Relaxed structures from a DFT study of acetylacetone (enol) adsorbed on bare InAs(110)

They can include metastable forms and reference structures, such as a clean host or a free molecule. Learned potentials proposed many of the starting structures, and made any amorphous part.

A slab (As30C5H8In30O2), relaxed in r2SCAN+rVV10 with the first 24 atoms held:
75
Lattice="12.9027 0 0 0 12.1648 0 0 0 30" pbc="T T F"
As 2.15 1.718 5.001
As 6.451 1.719 5
As 10.752 1.718 5.001
As 2.151 7.801 5
As 6.451 7.801 5
As 10.752 7.801 5
In 0 0.429 5.724
In 4.301 0.43 5.723
In 8.601 0.43 5.723
In 0 6.512 5.723
In 4.301 6.512 5.723
In 8.602 6.512 5.723
In 2.15 3.001 7.326
In 6.451 3 7.326
In 10.753 3.001 7.326
In 2.151 9.083 7.326
In 6.451 9.083 7.326
In 10.752 9.083 7.326
As 0 4.536 7.421
As 4.301 4.535 7.42
As 8.602 4.535 7.42
As 0 10.617 7.421
As 4.301 10.618 7.421
As 8.602 10.618 7.421
In 8.591 0.016 9.549
As 10.753 7.619 9.545
In 0.006 0.006 9.555
As 2.153 1.556 9.566
As 6.441 1.56 9.569
As 10.753 1.552 9.566
In 0.003 6.073 9.572
In 4.3 6.072 9.568
In 8.604 6.069 9.571
As 2.153 7.625 9.568
As 6.451 7.62 9.562
In 4.297 12.16 9.566
As 4.299 4.533 11.722
As 8.614 4.55 11.732
As 12.899 4.565 11.724
As 0.01 10.596 11.672
As 4.29 10.601 11.701
As 8.587 10.611 11.663
In 2.131 3.018 11.796
In 6.464 3.02 11.804
In 10.768 3.012 11.8
In 2.146 9.048 11.823
In 6.444 9.074 11.795
In 10.745 9.091 11.756
In 0.006 0.387 13.371
In 4.318 0.413 13.387
In 8.602 0.4 13.365
In 4.294 6.512 13.418
In 8.607 6.531 13.438
In 12.88 6.444 13.558
As 2.152 1.682 14.101
As 6.466 1.701 14.12
As 10.759 1.663 14.098
As 6.44 7.808 14.134
As 10.741 7.886 14.072
As 2.151 7.79 14.161
H 10.624 5.029 15.195
O 12.167 5.056 15.273
O 9.719 4.751 15.562
H 1.376 3.558 16.169
C 12.381 4.445 16.369
H 8.316 2.795 16.63
C 9.99 4.066 16.653
H 1.415 5.227 16.723
C 0.881 4.281 16.83
C 11.289 3.915 17.096
C 8.804 3.49 17.321
H 8.08 4.279 17.535
H 0.942 3.923 17.855
H 11.472 3.36 18.003
H 9.069 2.97 18.238

A slab (As30C5H8In30O2), relaxed in r2SCAN+rVV10 with the first 24 atoms held:
75
Lattice="12.9027 0 0 0 12.1648 0 0 0 30" pbc="T T F"
As 2.15 1.718 5.001
As 6.451 1.719 5
As 10.752 1.718 5.001
As 2.151 7.801 5
As 6.451 7.801 5
As 10.752 7.801 5
In 0 0.429 5.724
In 4.301 0.43 5.723
In 8.601 0.43 5.723
In 0 6.512 5.723
In 4.301 6.512 5.723
In 8.602 6.512 5.723
In 2.15 3.001 7.326
In 6.451 3 7.326
In 10.753 3.001 7.326
In 2.151 9.083 7.326
In 6.451 9.083 7.326
In 10.752 9.083 7.326
As 0 4.536 7.421
As 4.301 4.535 7.42
As 8.602 4.535 7.42
As 0 10.617 7.421
As 4.301 10.618 7.421
As 8.602 10.618 7.421
As 6.454 1.535 9.546
In 4.293 6.098 9.548
As 2.153 1.537 9.561
As 10.757 1.542 9.566
In -0.001 6.08 9.565
In 8.609 6.087 9.554
As 2.143 7.643 9.569
As 6.454 7.635 9.567
As 10.756 7.637 9.566
In 0.001 12.154 9.569
In 4.305 12.151 9.572
In 8.607 12.154 9.572
As 4.29 4.528 11.662
As 8.613 4.51 11.67
As 12.897 4.518 11.697
As 0 10.615 11.723
As 4.316 10.63 11.734
As 8.603 10.649 11.727
In 2.147 2.992 11.792
In 6.445 3.006 11.757
In 10.752 2.968 11.819
In 2.165 9.101 11.805
In 6.472 9.095 11.8
In 10.736 9.099 11.796
In -0.001 0.431 13.417
In 4.311 0.45 13.434
In 0.025 6.493 13.385
In 4.304 6.482 13.364
In 8.611 6.465 13.369
In 8.589 0.366 13.559
As 2.145 1.727 14.131
As 6.444 1.8 14.076
As 6.463 7.744 14.097
As 2.17 7.784 14.123
As 10.759 7.757 14.097
As 10.761 1.715 14.157
H 6.358 11.115 15.268
O 7.913 11.17 15.293
O 5.481 10.797 15.659
H 10.092 9.695 16.088
C 8.181 10.534 16.363
H 4.181 8.757 16.699
C 5.813 10.08 16.712
H 10.11 11.358 16.665
C 9.602 10.398 16.775
C 7.13 9.952 17.106
C 4.668 9.443 17.399
H 3.928 10.2 17.664
H 9.706 10.027 17.792
H 7.358 9.372 17.988
H 4.981 8.9 18.287

A slab (As30C5H8In30O2), relaxed in r2SCAN+rVV10 with the first 24 atoms held:
75
Lattice="12.9027 0 0 0 12.1648 0 0 0 30" pbc="T T F"
As 2.15 1.718 5.001
As 6.451 1.719 5
As 10.752 1.718 5.001
As 2.151 7.801 5
As 6.451 7.801 5
As 10.752 7.801 5
In 0 0.429 5.724
In 4.301 0.43 5.723
In 8.601 0.43 5.723
In 0 6.512 5.723
In 4.301 6.512 5.723
In 8.602 6.512 5.723
In 2.15 3.001 7.326
In 6.451 3 7.326
In 10.753 3.001 7.326
In 2.151 9.083 7.326
In 6.451 9.083 7.326
In 10.752 9.083 7.326
As 0 4.536 7.421
As 4.301 4.535 7.42
As 8.602 4.535 7.42
As 0 10.617 7.421
As 4.301 10.618 7.421
As 8.602 10.618 7.421
In 8.595 0.016 9.549
As 10.754 7.618 9.547
In 0.005 0.004 9.556
As 2.153 1.555 9.566
As 6.444 1.561 9.569
As 10.755 1.554 9.568
In 0.005 6.071 9.574
In 4.301 6.071 9.568
In 8.606 6.068 9.572
As 2.154 7.624 9.566
As 6.454 7.619 9.56
In 4.3 12.163 9.563
As 4.3 4.533 11.723
As 8.616 4.546 11.735
As 0.001 4.568 11.731
As 0.008 10.591 11.672
As 4.295 10.602 11.695
As 8.591 10.613 11.664
In 2.133 3.016 11.796
In 6.464 3.018 11.806
In 10.774 3.014 11.803
In 2.15 9.052 11.818
In 6.448 9.077 11.789
In 10.743 9.085 11.761
In 0.007 0.383 13.37
In 4.327 0.41 13.384
In 8.605 0.403 13.367
In 4.299 6.517 13.414
In 8.61 6.535 13.429
In 12.89 6.45 13.565
As 2.157 1.672 14.096
As 6.469 1.702 14.125
As 10.764 1.664 14.1
As 6.446 7.812 14.128
As 10.741 7.879 14.082
As 2.16 7.802 14.155
O 12.247 5.113 15.315
H 10.681 5.019 15.357
O 9.837 4.666 15.783
H 1.601 3.697 16.016
C 12.578 4.473 16.365
H 1.585 5.359 16.603
C 1.114 4.381 16.724
H 8.653 2.565 16.837
C 10.24 3.94 16.802
C 11.576 3.846 17.14
C 9.151 3.251 17.528
H 1.267 4.006 17.733
H 8.401 3.976 17.849
H 11.859 3.261 18.002
H 9.526 2.698 18.386

A slab (As30C5H8In30O2), relaxed in r2SCAN+rVV10 with the first 24 atoms held:
75
Lattice="12.9027 0 0 0 12.1648 0 0 0 30" pbc="T T F"
As 2.15 1.718 5.001
As 6.451 1.719 5
As 10.752 1.718 5.001
As 2.151 7.801 5
As 6.451 7.801 5
As 10.752 7.801 5
In 0 0.429 5.724
In 4.301 0.43 5.723
In 8.601 0.43 5.723
In 0 6.512 5.723
In 4.301 6.512 5.723
In 8.602 6.512 5.723
In 2.15 3.001 7.326
In 6.451 3 7.326
In 10.753 3.001 7.326
In 2.151 9.083 7.326
In 6.451 9.083 7.326
In 10.752 9.083 7.326
As 0 4.536 7.421
As 4.301 4.535 7.42
As 8.602 4.535 7.42
As 0 10.617 7.421
As 4.301 10.618 7.421
As 8.602 10.618 7.421
In 8.593 0.016 9.549
As 10.753 7.618 9.546
In 0.005 0.005 9.555
As 2.153 1.555 9.566
As 6.443 1.56 9.569
As 10.754 1.554 9.567
In 0.004 6.071 9.574
In 4.301 6.071 9.568
In 8.605 6.068 9.572
As 2.154 7.624 9.566
As 6.453 7.619 9.56
In 4.299 12.162 9.564
As 4.299 4.533 11.723
As 8.615 4.547 11.734
As -0.001 4.567 11.73
As 0.008 10.591 11.671
As 4.293 10.601 11.697
As 8.59 10.611 11.663
In 2.132 3.017 11.796
In 6.464 3.018 11.805
In 10.771 3.014 11.802
In 2.148 9.05 11.82
In 6.446 9.075 11.79
In 10.743 9.086 11.759
In 0.007 0.383 13.37
In 4.324 0.41 13.385
In 8.603 0.401 13.365
In 4.297 6.515 13.416
In 8.608 6.534 13.432
In 12.886 6.448 13.566
As 2.155 1.674 14.097
As 6.468 1.701 14.123
As 10.762 1.662 14.098
As 6.443 7.811 14.13
As 10.74 7.881 14.079
As 2.156 7.798 14.158
H 10.658 5.03 15.309
O 12.218 5.1 15.308
O 9.793 4.694 15.712
H 1.525 3.641 16.062
C 12.511 4.456 16.367
H 1.531 5.302 16.646
H 8.531 2.633 16.745
C 10.154 3.968 16.747
C 1.037 4.335 16.758
C 11.479 3.852 17.12
C 9.032 3.306 17.448
H 1.159 3.959 17.771
H 8.293 4.051 17.751
H 11.728 3.265 17.99
H 9.373 2.744 18.313

A slab (As30C5H8In30O2), relaxed in r2SCAN+rVV10 with the first 24 atoms held:
75
Lattice="12.9027 0 0 0 12.1648 0 0 0 30" pbc="T T F"
As 2.15 1.718 5.001
As 6.451 1.719 5
As 10.752 1.718 5.001
As 2.151 7.801 5
As 6.451 7.801 5
As 10.752 7.801 5
In 0 0.429 5.724
In 4.301 0.43 5.723
In 8.601 0.43 5.723
In 0 6.512 5.723
In 4.301 6.512 5.723
In 8.602 6.512 5.723
In 2.15 3.001 7.326
In 6.451 3 7.326
In 10.753 3.001 7.326
In 2.151 9.083 7.326
In 6.451 9.083 7.326
In 10.752 9.083 7.326
As 0 4.536 7.421
As 4.301 4.535 7.42
As 8.602 4.535 7.42
As 0 10.617 7.421
As 4.301 10.618 7.421
As 8.602 10.618 7.421
In 0.002 0.013 9.547
As 2.153 7.609 9.548
As 10.755 7.608 9.546
In 4.306 0.01 9.557
In 8.601 0.01 9.557
As 2.152 1.561 9.566
As 6.454 1.565 9.57
As 10.754 1.561 9.567
In 0.002 6.057 9.594
In 4.304 6.064 9.571
In 8.605 6.063 9.573
As 6.454 7.615 9.558
As 0.004 10.585 11.645
As 4.293 4.536 11.735
As 8.62 4.541 11.741
As 4.299 10.607 11.676
As 8.611 10.605 11.675
In 2.129 3.006 11.807
In 6.458 3.017 11.811
In 10.781 3.006 11.809
As 0.003 4.577 11.783
In 2.15 9.063 11.768
In 6.455 9.09 11.775
In 10.761 9.06 11.768
In 0.006 0.357 13.358
In 4.321 0.402 13.379
In 8.596 0.4 13.38
In 4.298 6.554 13.388
In 8.614 6.561 13.399
In 0.002 6.455 13.643
As 2.143 1.646 14.097
As 10.772 1.643 14.099
As 6.459 1.7 14.124
As 6.452 7.829 14.116
As 2.171 7.869 14.112
As 10.742 7.878 14.116
H 10.278 4.431 15.13
H 12.838 4.07 15.34
H 2.472 4.299 15.284
C 12.828 4.986 15.922
C 2.444 4.817 16.242
C 10.302 4.763 16.169
H 3.221 5.579 16.31
H 9.464 5.417 16.405
C 1.12 5.43 16.502
C 11.586 5.453 16.502
H 10.222 3.859 16.779
H 2.64 4.072 17.02
O 11.581 6.395 17.32
O 1.114 6.401 17.363
H 0.103 6.631 17.5
